First-principles data

Crystal; Symmetry; Case; Method; Remark; Result
Rh; Fm3̄m; in tension along [111], other stresses relaxed; r2SCAN; "run without spin, though a magnetic state lies lower at the highest stress; past the first instability in r2SCAN"; strain energy (at 25% tensile strain) 621.0 meV/atom
Ta; Im3̄m; in uniaxial strain normal to (111), lateral lattice held; r2SCAN; -; "strain energy (at 1.2% tensile strain) 2.4 meV/atom; strain energy (at 3% tensile strain) 14.6 meV/atom; strain energy (at 6% tensile strain) 55.7 meV/atom; strain energy (at 9% tensile strain) 117.5 meV/atom; strain energy (at 12% tensile strain) 193.8 meV/atom; strain energy (at 15% tensile strain) 278.6 meV/atom"
Si; Fd3̄m; in shear on (001) along [100], other stresses relaxed; r2SCAN; -; strain energy (at 21% shear strain) 204.9 meV/atom
lithium tantalum oxide LiTaO₃; R3c; LiNbO3-type structure, in compression along [0001], other stresses relaxed; r2SCAN; past the first instability in r2SCAN; "strain energy (at 14% compressive strain) 162.1 meV/atom; strain energy (at 16% compressive strain) 213.7 meV/atom; strain energy (at 18% compressive strain) 272.9 meV/atom; strain energy (at 20% compressive strain) 339.4 meV/atom; strain energy (at 22% compressive strain) 412.7 meV/atom; strain energy (at 24% compressive strain) 492.4 meV/atom"
Ge; Fd3̄m; in compression along [111], other stresses relaxed; r2SCAN; -; strain energy (at 20% compressive strain) 429.3 meV/atom
aluminum nitride AlN; P6₃mc; ordered substitutional alloy with B occupying 1/6 of the Al sites, wurtzite structure, neutral Al5BN6 cell of symmetry P31m, in tension along [0001], other stresses relaxed; r2SCAN; -; strain energy (at 8.8% tensile strain) 81.9 meV/atom
gallium arsenide GaAs; F4̄3m; ordered substitutional alloy with Zn occupying 1/8 of the Ga sites, neutral Ga7ZnAs8 cell of symmetry F-43m, in tension along [111], other stresses relaxed; r2SCAN; -; "strain energy (at 1% tensile strain) 0.8 meV/atom; strain energy (at 2.5% tensile strain) 4.9 meV/atom; strain energy (at 5% tensile strain) 19.5 meV/atom; strain energy (at 7.5% tensile strain) 43.2 meV/atom; strain energy (at 10% tensile strain) 75.2 meV/atom; strain energy (at 12.5% tensile strain) 114.0 meV/atom"